DFT results

r2SCAN gives Na1 O6 Te1 V1 [P21, #4] a calculated density of 4.56 g/cm3, an E_compound − E_competing phases of 89 meV per atom and a cohesive energy per atom of 4.51 eV/atom.

r2SCAN gives O6 Sr1 Ta2 [Pbam, #55] a calculated density of 7.54 g/cm3, an E_compound − E_competing phases of 25 meV per atom and a cohesive energy per atom of 7.13 eV/atom.

r2SCAN gives K2NiFe(CN)6 [Fm-3m] a calculated density of 2.21 g/cm3, an E_compound − E_competing phases of 86 meV per atom and a cohesive energy per atom of 5.47 eV/atom.

PBE gives F11 Na1 Pd1 Zr2 [C2/m, #12] a calculated density of 3.70 g/cm3, an E_compound − E_competing phases of -17 meV per atom and a cohesive energy per atom of 5.10 eV/atom.

PBEsol predicts that Au1 Rb1 [Pm-3m, #221] has a calculated density of 7.20 g/cm3 and a total density of states (TDOS) at EF of 0.01 per eV per atom. Experimentally, it has a density of 6.78 g/cm³ (CsCl type).

r2SCAN gives Ca2 Co1 O6 Te1 [P21/c, #14] a calculated density of 5.13 g/cm3, an E_compound − E_competing phases of 35 meV per atom and a cohesive energy per atom of 4.97 eV/atom.

r2SCAN gives ordered NiSn0.25Ge0.75 [Pm, #6] a calculated density of 8.37 g/cm3, an E_compound − E_competing phases of 38 meV per atom, a cohesive energy per atom of 4.40 eV/atom and a total density of states (TDOS) at EF of 0.31 per eV per atom.

r2SCAN predicts that Li47 N11 Te7 [P1, #1] has a calculated density of 2.75 g/cm3, an E_compound − E_competing phases of 27 meV per atom and a cohesive energy per atom of 2.88 eV/atom.

r2SCAN gives K2Mn2O3 [P21/c] a calculated density of 3.60 g/cm3, an E_compound − E_competing phases of 24 meV per atom and a cohesive energy per atom of 4.10 eV/atom.

r2SCAN+U predicts that spinel LiTi2O4 [Fd-3m, #227] has a calculated density of 3.69 g/cm3, an E_compound − E_competing phases of 0 meV per atom and a total density of states (TDOS) at EF of 0.04 per eV per atom.

r2SCAN predicts that KMoF3 [I4/mcm] has a calculated density of 3.50 g/cm3, an E_compound − E_competing phases of 417 meV per atom and a cohesive energy per atom of 4.06 eV/atom.

r2SCAN predicts that Co1 Fe3 Mg1 Y1 [R3m, #160] has a calculated density of 6.17 g/cm3, an E_compound − E_competing phases of 134 meV per atom, a cohesive energy per atom of 4.08 eV/atom and a total density of states (TDOS) at EF of 0.89 per eV per atom.

r2SCAN predicts that EuBeP [P-6m2] has a calculated density of 5.92 g/cm3, an E_compound − E_competing phases of -2 meV per atom, a cohesive energy per atom of 4.09 eV/atom and a total density of states (TDOS) at EF of 0.61 per eV per atom.

r2SCAN+rVV10 gives Eu(OCN)2 [Fdd2] a calculated density of 4.05 g/cm3, an E_compound − E_competing phases of 131 meV per atom and a cohesive energy per atom of 5.98 eV/atom.

r2SCAN predicts that Ag1 Mg1 O4 V1 [R-3, #148] has a calculated density of 4.26 g/cm3, an E_compound − E_competing phases of 38 meV per atom and a cohesive energy per atom of 5.15 eV/atom.

r2SCAN predicts that Au3P3H4 [C2/c] has a calculated density of 6.52 g/cm3, an E_compound − E_competing phases of -6 meV per atom and a cohesive energy per atom of 3.08 eV/atom.

PBE gives LaMg3 [Fm-3m] a calculated density of 3.32 g/cm3, an E_compound − E_competing phases of -27 meV per atom, a cohesive energy per atom of 2.32 eV/atom and a total density of states (TDOS) at EF of 0.54 per eV per atom.

r2SCAN+rVV10 predicts that Co2TiSi [Fm-3m] has a calculated density of 6.95 g/cm3, an E_compound − E_competing phases of -105 meV per atom, a cohesive energy per atom of 5.63 eV/atom and a total density of states (TDOS) at EF of 0.20 per eV per atom.

r2SCAN predicts that Bi3 O4 Pb1 Te2 [Amm2, #38] has a calculated density of 8.87 g/cm3, an E_compound − E_competing phases of 31 meV per atom, a cohesive energy per atom of 3.51 eV/atom and a total density of states (TDOS) at EF of 0.26 per eV per atom.

r2SCAN predicts that Fe1 O6 Y3 [R3, #146] has a calculated density of 5.23 g/cm3, an E_compound − E_competing phases of 115 meV per atom and a cohesive energy per atom of 6.63 eV/atom.

r2SCAN gives Li4 O4 Pt1 [C2/m, #12] a calculated density of 5.31 g/cm3, an E_compound − E_competing phases of 30 meV per atom and a cohesive energy per atom of 4.23 eV/atom.

r2SCAN predicts that Ba1 Mn1 N1 O1 [P4/nmm, #129] has a calculated density of 6.17 g/cm3 and a cohesive energy per atom of 4.90 eV/atom.

r2SCAN+rVV10 predicts that Cs3CoSe3 [P-1] has a calculated density of 4.60 g/cm3, an E_compound − E_competing phases of 28 meV per atom and a cohesive energy per atom of 3.24 eV/atom.

r2SCAN predicts that Mn3 N1 Pb1 [Pm-3m, #221] has a calculated density of 8.75 g/cm3, an E_compound − E_competing phases of 85 meV per atom, a cohesive energy per atom of 3.68 eV/atom and a total density of states (TDOS) at EF of 0.44 per eV per atom.

r2SCAN gives H4 Li1 Mg1 [R-3m, #166] a calculated density of 1.23 g/cm3, an E_compound − E_competing phases of 305 meV per atom, a cohesive energy per atom of 2.09 eV/atom and a total density of states (TDOS) at EF of 0.13 per eV per atom.

r2SCAN gives Cu3 O8 V2 [P-1, #2] a calculated density of 5.09 g/cm3, an E_compound − E_competing phases of 26 meV per atom and a cohesive energy per atom of 5.05 eV/atom. In the lab, Cu3 O8 V2 (P-1) shows a density of 4.5 g/cm³ (mcbirneyite, calculated from X-ray cell).

r2SCAN+U gives Li1 O5 V4 [I4/m, #87] a calculated density of 5.08 g/cm3 and a total density of states (TDOS) at EF of 0.404 per eV per atom.

r2SCAN predicts that Ag1 Co1 Cs2 I6 [Fm-3m, #225] (nonmagnetic calculation) has a calculated density of 5.35 g/cm3 and a cohesive energy per atom of 2.45 eV/atom.

r2SCAN predicts that Co1 Fe1 Ge1 Ti1 [F-43m, #216] has a calculated density of 7.99 g/cm3, an E_compound − E_competing phases of 76 meV per atom, a cohesive energy per atom of 4.87 eV/atom and a total density of states (TDOS) at EF of 0.27 per eV per atom.

PBE gives Al2 B6 Li1 [P6/mmm, #191] a calculated density of 2.68 g/cm3, a cohesive energy per atom of 5.23 eV/atom and a total density of states (TDOS) at EF of 0.16 per eV per atom.

r2SCAN predicts that half-Heusler LuNiBi [F-43m] has a calculated density of 11.47 g/cm3, an E_compound − E_competing phases of -83 meV per atom and a cohesive energy per atom of 4.45 eV/atom.

PBE gives In1 Pt2 Tm1 [Fm-3m, #225] a calculated density of 14.54 g/cm3, an E_compound − E_competing phases of 33 meV per atom and a total density of states (TDOS) at EF of 0.44 per eV per atom.